Computed values

At the HSE12 level, ZrVSe3Te [P3m1] shows a magnetic moment of 0.2 μB/atom.
According to rev-vdW-DF2, Fe₅Co [Cmmm] has a magnetic moment of 2.3 μB/atom.
At the WC level, CuAu-I-type platinum manganese shows a magnetic moment of 0.0 μB/atom.
According to DFT (PBEsol), Co2AgAl [P3m1] (+1% uniaxial strain along [1-100]) has a magnetic moment of 0.8 μB/atom.
According to vdW-DF2, FeGa₂Se₄ [I4̄] has a magnetic moment of 0.6 μB/atom.
In the lab, FePd3 (Cu3Au type, Pm-3m) at ambient pressure shows a saturation moment per atom of 1.06 μB (300 K). At the rev-vdW-DF2 level, L12 FePd₃ (under 10 GPa) shows a magnetic moment of 1.1 μB/atom.
At the DFT (r2SCAN) level, MnIr3 [P2/m] shows a magnetic moment of 0.0 μB/atom.
At the hybrid DFT (HSE06) level, Sr₂Mn₂SnGe [Imma] (remark: not the ground state) shows a magnetic moment of 1.6 μB/atom.
According to DFT (LDA), Cs2CaMnBr6 [P-3m1] has a magnetic moment of 0.5 μB/atom.
At the DFT (r2SCAN) level, SrCr₂C₂ [I4/mmm] (under biaxial strain of +1% in the (001) plane, other dimensions fixed) shows a magnetic moment of 0.8 μB/atom.
At the HSEsol level, Co₃AgC [Pm3̄m] shows a magnetic moment of 1.2 μB/atom.
According to DFT (r2SCAN), MnHfH₆ [R3̄m] has a magnetic moment of 0.1 μB/atom.
At the DFT (LDA) level, 1T-VTe2 [P-3m1] (+2.25% shear strain between [1-100] and [11-20]) shows a magnetic moment of 0.2 μB/atom.
Measurements on unstrained Mn3ZnC (cubic perovskite, Pm-3m) find a saturation moment per atom of 0.942 μB (ferromagnetic cubic phase, extrapolated from 231 K). At the DFT (PBEsol) level, Mn₃ZnC [Pm3̄m] (under biaxial strain of +2.4% in the (110) plane, other dimensions fixed) shows a magnetic moment of 1.3 μB/atom.
At the r²SCAN+rVV10 level, ScTiMn4 [F-43m] (remark: doubtful) shows a magnetic moment of 1.7 μB/atom.
According to PBEsol+SOC, DyAg3Ga2 [P6/mmm] (on the lattice of DyCu3Ga2) has a magnetic moment of 0.8 μB/atom.
According to DFT (r2SCAN), MgMn3Se3Te [P3m1] (remark: not the ground state) has a magnetic moment of 1.9 μB/atom.
At the HSE12 level, HfW₂TiO₈ [Imm2] (lattice parameters set to HfZr₂TiO₈ values) shows a magnetic moment of 0.2 μB/atom.
At the rVV10 level, TiReS₃Se [P3m1] shows a magnetic moment of 0.1 μB/atom.
At the DFT (r2SCAN) level, NbFePt₂ [P4/mmm] (lattice parameters set to NbZnPt₂ values) shows a magnetic moment of 0.5 μB/atom.
At the vdW-DF-cx level, LiBaAgVSe4 [I-4] shows a magnetic moment of 0.1 μB/atom.
At the hybrid DFT (HSE06) level, MoN2F4 [P-1] (+0.8% uniaxial strain along [100]) shows a magnetic moment of 0.3 μB/atom.
At the DFT (r2SCAN) level, YbNi4Zn [F-43m] (remark: doubtful; 4f moments left out) shows a magnetic moment of 0.2 μB/atom.
At the DFT (r2SCAN) level, Cu2NiI4 [I-42m] shows a magnetic moment of 0.0 μB/atom.